Simulation summary

| crystal | space group | case | functional | remark | result |
|---|---|---|---|---|---|
| gaseous Pt(OH)2 | - | name: dihydroxoplatinum | binary-encounter-Bethe (BEB) theory on Hartree-Fock orbitals with an ωB97M-V threshold | not checked against measurements; its ionization threshold is unsure; a ground state's spin is unsure | total ionisation cross section σ_ion for 10 eV electrons 0.00985 Å²; total ionisation cross section σ_ion for 12 eV electrons 0.130 Å² |
| BN | F-43m | vanadium replacing B, net spin 2 μB at charge 0 and 3 μB at charge -1 | HISS | such values missed their lab check | Franck–Condon energy EFC in final charge state 0, from the ground-state geometry of initial charge state -1 0.57 eV; Huang–Rhys factor S for relaxation in charge state 0 from the geometry of charge state -1 6.6; effective mode energy in charge state 0, one-dimensional 0/-1 configuration coordinate 75 meV; Franck–Condon energy EFC in final charge state -1, from the ground-state geometry of initial charge state 0 0.56 eV; Huang–Rhys factor S for relaxation in charge state -1 from the geometry of charge state 0 6.4; effective mode energy in charge state -1, one-dimensional 0/-1 configuration coordinate 74 meV |
| InGaZnO₄:Ge (R3m, 25% substitution on the Zn site, [Ge] = 3.1×10²¹ cm⁻³) | - | crystal with Ga and Zn in separate layers, periodic array of neutral dopants, at the undoped r2SCAN lattice, site symmetry m, no spin-orbit coupling | LAK on r²SCAN geometries | not checked against measurements; the host is distorted throughout the cell; the valence band edge is ill-defined | shift on doping of the fourth-lowest level into which the valence band edge splits 1.024 eV; spectral weight of the fourth-lowest level into which the valence band edge splits 9 % |
| wurtzite GaN | P63mc | As on N's site next to Zn on Ga's site, charge -1, atom: As with 3 Ga at 2.24 to 2.25 Å and 1 Zn at 2.26 Å, part of the defect | PBEsol ΔSCF on r²SCAN geometries | such values missed their lab check | As 3d core-level binding energy shift relative to substitutional As on the Ga site in charge state +2 -5.43 eV |